MgZn2Se3 [Cc], at 600 K; r2SCAN meta-GGA; single-grain lattice thermal conductivity κl (a axis, 100 nm grain): 3.1 W/m-K; b-axis κph within one 100 nm crystallite: 2.8 W/m-K; single-grain lattice thermal conductivity κl (c axis, 100 nm grain): 3.2 W/m-K
CaMg2TeO6 [R3]; r2SCAN meta-GGA (remark: without LO-TO splitting); highest-frequency Γ mode without LO–TO splitting: 717 1/cm
Cu2MnSiS4 [Pmn21], at 600 K; r2SCAN meta-GGA; lattice thermal conductivity along the a axis: 2.1 W/m-K; b-direction phonon thermal conductivity kph: 1.9 W/m-K; lattice thermal conductivity along the c axis: 2.3 W/m-K
calcium tin sulfide (Ca3Sn2S7) [P63], at T = 600 K; r2SCAN+rVV10; median speed of heat-carrying phonons along the highest-κ direction: 2.7 km/s; median relaxation time of heat-carrying phonons along the highest-κ direction: 6.4 ps
hafnium nickel aluminum antimonide (Hf2Ni2AlSb) [I-42d], holes; HSE06 + spin-orbit coupling; Seebeck coefficient (1e+18 cm⁻³ doping, 600 K): 333 μV/K; Seebeck coefficient (1e+19 cm⁻³ doping, 600 K): 521 μV/K; Seebeck coefficient (1e+20 cm⁻³ doping, 600 K): 332 μV/K; Seebeck coefficient (1e+21 cm⁻³ doping, 600 K): 152 μV/K
Sr-In compound Sr3In11 [Immm]; r2SCAN meta-GGA; strontium phonon band centre: 87 1/cm; indium phonon band centre: 85 1/cm
titanium tin oxide (TiSnO4) [Cm]; r2SCAN meta-GGA; r.m.s. amplitude of vibration of oxygen parallel to the a axis at 298 K: 0.072 Å; root mean square displacement (RMSD) of O along the crystallographic b axis at 298 K: 0.076 Å; root mean square atomic displacement (O, ∥ c, 298 K): 0.076 Å
barium thulium nickel oxide (BaTm2NiO5) [Immm]; r2SCAN+U; phonon cutoff frequency: 832 1/cm; ωLO,max at Γ: 832 1/cm; mean phonon frequency: 283 1/cm; first-moment Debye temperature: 544 K; largest phonon band gap: 158 1/cm; ZPE: 52.7 meV per atom
K3Cu(CN)4 [R3c]; r2SCAN meta-GGA (remark: signs depend on the cell's orientation); d33 coefficient for second-harmonic generation: -1.25 pm/V; d31 coefficient for second-harmonic generation: 1.25 pm/V; d22 coefficient for second-harmonic generation: -0.30 pm/V
cubic perovskite lanthanum gallium oxide, electrons; r2SCAN + spin-orbit coupling; highest power factor normalised by the relaxation time at 300 K: 6.3 ×10¹⁰ W/(m K² s); highest power factor normalised by the relaxation time at 600 K: 16 ×10¹⁰ W/(m K² s); highest power factor normalised by the relaxation time at 900 K: 24 ×10¹⁰ W/(m K² s)
Zr6Bi2P [P-62m]; r2SCAN meta-GGA; resistivity at 300 K with current parallel to a: 180 micro-ohm cm; c-axis resistivity at 300 K: 93 micro-ohm cm
wurtz-kesterite Ag2ZnSiS4; r2SCAN meta-GGA (remark: signs depend on the cell's orientation); d11 coefficient for second-harmonic generation: -13.7 pm/V; d12 coefficient for second-harmonic generation: 5.12 pm/V; d13 coefficient for second-harmonic generation: 5.03 pm/V; d32 coefficient for second-harmonic generation: -4.89 pm/V; d31 coefficient for second-harmonic generation: 3.53 pm/V; d33 coefficient for second-harmonic generation: 0.46 pm/V